r²SCAN predicts that H interstitial in amorphous In-Ga-O (In:Ga = 1:1) (H in a hydroxyl, charge state q = +1, hydroxyl O attached to Ga at 1.86 Å and to In at 2.14 Å, next O 1.46 Å from this H) (remark: a learned potential made the glass; this method's wavenumbers just missed their lab check) has a harmonic wavenumber of the O–H stretching mode of 2337 1/cm, an O–H bond distance of 1.038 angstrom and a Q$_B$(H) of 0.64 e.
r²SCAN predicts that hydrogen interstitial (H_i) in a-In-Ga-Zn-O with In:Ga:Zn = 3:1:1 (in charge state -1, bonded as H–O(In)2 with O–In distances 2.17, 2.18 Å, next O 1.78 Å from H) (remark: a learned potential made the glass; this method's wavenumbers just missed their lab check) has a harmonic wavenumber of the O–H stretching mode of 3416 1/cm, an O–H bond distance of 0.979 angstrom and a Q$_B$(H) of 0.60 e.
r²SCAN predicts that hydrogen interstitial (H_i) in a-In-Ga-Zn-O with In:Ga:Zn = 2:1:1 (+1 charge state, OH with O bonded to In×3 (2.20/2.29/2.34 Å), d(H···O) = 1.73 Å to the next O) (remark: a learned potential made the glass; this method's wavenumbers just missed their lab check) has a harmonic wavenumber of the O–H stretching mode of 3109 1/cm, an O–H bond distance of 0.997 angstrom and a Q$_B$(H) of 0.62 e.
r²SCAN predicts that H interstitial in amorphous In-Ga-O (In:Ga = 2:1) (H in a hydroxyl, charge state q = -1, hydroxyl O attached to Ga at 1.83 Å and to In at 2.16 Å, next O 2.02 Å from this H) (remark: a learned potential made the glass; this method's wavenumbers just missed their lab check) has a harmonic wavenumber of the O–H stretching mode of 3484 1/cm, an O–H bond distance of 0.979 angstrom and a Q$_B$(H) of 0.62 e.
r²SCAN predicts that interstitial H in amorphous In-Zn oxide (In:Zn = 1:3) (charge +1, as a hydroxyl whose O is bonded to Zn at 1.98 Å, In at 2.28 Å, with the next O 1.82 Å from H) (remark: a learned potential made the glass; this method's wavenumbers just missed their lab check) has a harmonic wavenumber of the O–H stretching mode of 3315 1/cm, an O–H bond distance of 0.987 angstrom and a Q$_B$(H) of 0.60 e.
r²SCAN gives H at an interstitial site in amorphous InGaZnO$_4$ formed by cooling at 270 K/ps (charge -1 (hydroxyl), O–Zn bond lengths 2.04 and 2.08 Å, O–Ga 2.17 Å, H to next O 2.11 Å) (remark: a learned potential made the glass; this method's wavenumbers just missed their lab check) a harmonic wavenumber of the O–H stretching mode of 3485 1/cm, an O–H bond distance of 0.979 angstrom and a Q$_B$(H) of 0.59 e.
r²SCAN predicts that hydrogen interstitial (H_i) in a-In-Ga-Sn-O with In:Ga:Sn = 4:1:1 (+1 charge state, OH with O bonded to In×3 (2.16/2.20/2.48 Å), d(H···O) = 1.73 Å to the next O) (remark: a learned potential made the glass; this method's wavenumbers just missed their lab check) has a harmonic wavenumber of the O–H stretching mode of 3128 1/cm, an O–H bond distance of 0.995 angstrom and a Q$_B$(H) of 0.61 e.
r²SCAN gives hydrogen interstitial (H_i) in a-In-Ga-Zn-O with In:Ga:Zn = 2:1:2 (H in a hydroxyl, charge state q = -1, hydroxyl O attached to Zn at 2.08 Å and to In at 2.29 Å, next O 2.35 Å from this H) (remark: a learned potential made the glass; this method's wavenumbers just missed their lab check) a harmonic wavenumber of the O–H stretching mode of 3732 1/cm, an O–H bond distance of 0.967 angstrom and a Q$_B$(H) of 0.55 e.
r²SCAN predicts that interstitial H in amorphous In-Ga-Zn oxide (In:Ga:Zn = 4:1:1) (charge -1, as a hydroxyl whose O is bonded to In at 2.18 Å, In at 2.21 Å, with the next O 2.68 Å from H) (remark: a learned potential made the glass; this method's wavenumbers just missed their lab check) has a harmonic wavenumber of the O–H stretching mode of 3332 1/cm, an O–H bond distance of 0.980 angstrom and a Q$_B$(H) of 0.49 e.
r²SCAN predicts that hydrogen interstitial (H_i) in a-In-Ga-Zn-O with In:Ga:Zn = 2:2:1 (q = +1, O–H group with O–Zn = 1.99 Å, O–In = 2.16, 2.51 Å, H···O = 2.17 Å to the next O) (remark: a learned potential made the glass; this method's wavenumbers just missed their lab check) has a harmonic wavenumber of the O–H stretching mode of 3631 1/cm, an O–H bond distance of 0.971 angstrom and a Q$_B$(H) of 0.58 e.
r²SCAN gives H interstitial in amorphous In-Ga-O (In:Ga = 1:5) (in charge state -1, bonded as H–O(Ga)2 with O–Ga distances 1.82, 2.05 Å, next O 1.88 Å from H) (remark: a learned potential made the glass; this method's wavenumbers just missed their lab check) a harmonic wavenumber of the O–H stretching mode of 3464 1/cm, an O–H bond distance of 0.980 angstrom and a Q$_B$(H) of 0.63 e.
r²SCAN gives hydrogen interstitial (H_i) in a-In-Ga-Zn-O with In:Ga:Zn = 1:3:6 (H in a hydroxyl, charge state q = +1, hydroxyl O attached to Ga at 1.86 Å and to Zn at 1.91 Å, next O 1.65 Å from this H) (remark: a learned potential made the glass; this method's wavenumbers just missed their lab check) a harmonic wavenumber of the O–H stretching mode of 2921 1/cm, an O–H bond distance of 1.005 angstrom and a Q$_B$(H) of 0.63 e.
r²SCAN predicts that hydrogen interstitial (H_i) in a-In-Ga-Zn-O with In:Ga:Zn = 5:1:3 (-1 charge state, OH with O bonded to In×3 (2.24/2.31/2.33 Å), d(H···O) = 1.91 Å to the next O) (remark: a learned potential made the glass; this method's wavenumbers just missed their lab check) has a harmonic wavenumber of the O–H stretching mode of 3433 1/cm, an O–H bond distance of 0.982 angstrom and a Q$_B$(H) of 0.58 e.
r²SCAN predicts that H interstitial in amorphous In-Zn-O (In:Zn = 1:2) (in charge state -1, bonded as H–O(In)2 with O–In distances 2.22, 2.23 Å, next O 2.38 Å from H) (remark: a learned potential made the glass; this method's wavenumbers just missed their lab check) has a harmonic wavenumber of the O–H stretching mode of 3716 1/cm, an O–H bond distance of 0.968 angstrom and a Q$_B$(H) of 0.54 e.
r²SCAN gives hydrogen interstitial (H_i) in a-In-Ga-Zn-O with In:Ga:Zn = 3:2:1 (H in a hydroxyl, charge state q = -1, hydroxyl O attached to Ga at 1.88 Å and to In at 2.42 Å, next O 2.04 Å from this H) (remark: a learned potential made the glass; this method's wavenumbers just missed their lab check) a harmonic wavenumber of the O–H stretching mode of 3608 1/cm, an O–H bond distance of 0.972 angstrom and a Q$_B$(H) of 0.58 e.
r²SCAN gives hydrogen interstitial (H_i) in a-In-Ga-Zn-O with In:Ga:Zn = 5:1:6 (charge -1 (hydroxyl), O–Zn bond lengths 1.99 and 1.99 Å, O–In 2.49 Å, H to next O 2.31 Å) (remark: a learned potential made the glass; this method's wavenumbers just missed their lab check) a harmonic wavenumber of the O–H stretching mode of 3632 1/cm, an O–H bond distance of 0.971 angstrom and a Q$_B$(H) of 0.56 e.
r²SCAN predicts that hydrogen interstitial (H_i) in a-In-Ga-Zn-O with In:Ga:Zn = 2:1:3 (+1 charge state, hydroxyl O coordinated to Zn (2.06 Å), In (2.08 Å) and Zn (2.14 Å), H 1.49 Å from its second-nearest O) (remark: a learned potential made the glass; this method's wavenumbers just missed their lab check) has a harmonic wavenumber of the O–H stretching mode of 2371 1/cm, an O–H bond distance of 1.037 angstrom and a Q$_B$(H) of 0.62 e.
r²SCAN predicts that interstitial H in amorphous Ga-Zn oxide (Ga:Zn = 1:2) (charge -1, as a hydroxyl whose O is bonded to Zn at 1.89 Å, Zn at 2.13 Å, with the next O 2.49 Å from H) (remark: a learned potential made the glass; this method's wavenumbers just missed their lab check) has a harmonic wavenumber of the O–H stretching mode of 3617 1/cm, an O–H bond distance of 0.967 angstrom and a Q$_B$(H) of 0.52 e.
r²SCAN predicts that H interstitial in amorphous Ga-Zn-O (Ga:Zn = 2:1) (H in a hydroxyl, charge state q = -1, hydroxyl O attached to Ga at 1.88 Å and to Zn at 2.01 Å, next O 2.23 Å from this H) (remark: a learned potential made the glass; this method's wavenumbers just missed their lab check) has a harmonic wavenumber of the O–H stretching mode of 3666 1/cm, an O–H bond distance of 0.969 angstrom and a Q$_B$(H) of 0.59 e.
r²SCAN gives interstitial H in amorphous In-Zn oxide (In:Zn = 2:1) (charge +1, as a hydroxyl whose O is bonded to In at 2.19 Å, In at 2.22 Å, In at 2.25 Å, with the next O 1.61 Å from H) (remark: a learned potential made the glass; this method's wavenumbers just missed their lab check) a harmonic wavenumber of the O–H stretching mode of 2766 1/cm, an O–H bond distance of 1.012 angstrom and a Q$_B$(H) of 0.63 e.
r²SCAN gives interstitial H in amorphous In-Si oxide (In:Si = 5:1) (charge -1, as a hydroxyl whose O is bonded to In at 2.17 Å, In at 2.25 Å, In at 2.46 Å, with the next O 2.09 Å from H) (remark: a learned potential made the glass; this method's wavenumbers just missed their lab check) a harmonic wavenumber of the O–H stretching mode of 3657 1/cm, an O–H bond distance of 0.970 angstrom and a Q$_B$(H) of 0.57 e.
r²SCAN predicts that interstitial H in amorphous In-Ga-Zn oxide (In:Ga:Zn = 1:1:2) (charge +1, as a hydroxyl whose O is bonded to In at 2.17 Å, Zn at 2.26 Å, In at 2.27 Å, with the next O 2.19 Å from H) (remark: a learned potential made the glass; this method's wavenumbers just missed their lab check) has a harmonic wavenumber of the O–H stretching mode of 3635 1/cm, an O–H bond distance of 0.971 angstrom and a Q$_B$(H) of 0.56 e.
r²SCAN gives interstitial H in amorphous In-Ga-Zn oxide (In:Ga:Zn = 1:3:2) (charge -1, as a hydroxyl whose O is bonded to Zn at 2.01 Å, Ga at 2.03 Å, with the next O 1.89 Å from H) (remark: a learned potential made the glass; this method's wavenumbers just missed their lab check) a harmonic wavenumber of the O–H stretching mode of 3367 1/cm, an O–H bond distance of 0.984 angstrom and a Q$_B$(H) of 0.61 e.
r²SCAN gives H interstitial in amorphous In-W-O (In:W = 14:1) (-1 charge state, OH with O bonded to In×3 (2.23/2.38/2.55 Å), d(H···O) = 2.04 Å to the next O) (remark: a learned potential made the glass; this method's wavenumbers just missed their lab check) a harmonic wavenumber of the O–H stretching mode of 3632 1/cm, an O–H bond distance of 0.972 angstrom and a Q$_B$(H) of 0.58 e.